Computed values

Crystal  Symmetry  Case  Functional  Remark  Result  lab value
hexagonal Ag6CS  P-6m2, No. 187  on the lattice of Na6CS  PBE  -  density of states N(E) averaged over approximately EF ± 0.2 eV 0.313 states/eV per atom  -
trigonal Hf2MoCN2  P3m1, No. 156  -1% biaxial strain in the (0001) plane  PBE  -  density of states N(E) averaged over approximately EF ± 0.2 eV 0.324 states/eV per atom; E(ε) − E(0) 3.178 meV per atom; ⟨σ∥⟩ (tension positive) -4.567 GPa  -
tetragonal ordered InTe0.5Se0.5  P4/mmm, No. 123  -  LDA  doubtful: the k-mesh, or the interpolation on it, may be too coarse  density of states N(E) averaged over approximately EF ± 0.2 eV 0.555 states/eV per atom; Fermi velocity averaged over the Fermi surface 6.135 10⁵ m/s  -
TaPtS4  P2/m  -  PBE+D3(BJ)  -  density of states N(E) averaged over approximately EF ± 0.2 eV 0.578 states/eV per atom  -
PdTaNbS6  -  freestanding sheet, +3% biaxial strain in its plane  AM05  -  density of states N(E) averaged over approximately EF ± 0.2 eV 0.136 states/eV per atom  -
trigonal Hf4Ta  P-3m1, No. 164  at 0.5 GPa  LDA  -  density of states N(E) averaged over approximately EF ± 0.2 eV 1.161 states/eV per atom  -
cubic ThB6  Pm-3m, No. 221  +1.6% biaxial strain in the (001) plane  WC  -  density of states N(E) averaged over approximately EF ± 0.2 eV 0.239 states/eV per atom  -
trigonal NaInB2C2  P-3m1, No. 164  -  PBE  -  density of states N(E) averaged over approximately EF ± 0.2 eV 0.233 states/eV per atom  -
cubic Au3Ge  Fm-3m, No. 225  at 15 GPa  rVV10  -  density of states N(E) averaged over approximately EF ± 0.2 eV 0.171 states/eV per atom; Fermi velocity averaged over the Fermi surface 12.45 10⁵ m/s  -
L10-ordered MnGa  -  -  LAK  -  density of states N(E) averaged over approximately EF ± 0.2 eV 0.508 states/eV per atom; Fermi velocity averaged over the Fermi surface 5.284 10⁵ m/s; spin polarisation near the Fermi level -14.58 %; largest local spin magnetic moment μ_spin 3.007 μB  -
cubic SrCaScGeO6  F-43m, No. 216  -  vdW-DF2  -  density of states N(E) averaged over approximately EF ± 0.2 eV 0.475 states/eV per atom  -
PdNi2In3  R3m  at 4 GPa  PBE  -  density of states N(E) averaged over approximately EF ± 0.2 eV 0.554 states/eV per atom  -
tetragonal RuIr2Si6  I4/mmm, No. 139  on the lattice of RuCo2Si6  rSCAN  -  density of states N(E) averaged over approximately EF ± 0.2 eV 0.323 states/eV per atom  -
tetragonal Pb2FeNbO6  P4/mmm, No. 123  +0.8% biaxial strain in the (001) plane  r2SCAN  -  density of states N(E) averaged over approximately EF ± 0.2 eV 0.104 states/eV per atom; spin polarisation near the Fermi level -58.09 %; largest local spin magnetic moment μ_spin 4.098 μB; E(ε) − E(0) 1.409 meV per atom; ⟨σ∥⟩ (tension positive) 2.447 GPa  unstrained PbFe0.5Nb0.5O3 (alloy, rhombohedral perovskite, R3): ordered moment = 0.8 μB (polycrystal, for Fe, 77 K, neutron diffraction)
Al  Fm-3m  -  PBE  -  density of states N(E) averaged over approximately EF ± 0.2 eV 0.403 states/eV per atom; Fermi velocity averaged over the Fermi surface 15.13 10⁵ m/s  -
monoclinic Co3NiGeSi3  Pm, No. 6  on the lattice of Pt3NiGeSi3  r2SCAN  -  density of states N(E) averaged over approximately EF ± 0.2 eV 0.555 states/eV per atom  -